Calculated properties

We ran r²SCAN+rVV10 on a short-circuited TiN(111)/AlN(0001)/TiN(111) capacitor with a wurtzite film and Ti-terminated electrodes (6 cation planes thick, rock-salt TiN strained to fit the film, abrupt single-domain model, at the interface that the polarization points toward) (remark: not checked against measurements; the film reconstructed here) and found that its areal density of Al(film)–Ti(electrode) contacts is 36.0 per nm², its shortest distance from a film aluminum atom to an electrode titanium atom is 2.88 angstrom and its average Al(film)–Ti(electrode) contact distance is 2.88 angstrom.